Calculated properties

ZrPd$_{4}$Al$_{3}$ (R$\bar{3}$m, No. 166), Hf-on-Zr substitution, 1 out of 4 / HISS / density of states within about 0.4 eV of the Fermi level 0.346 states/eV per atom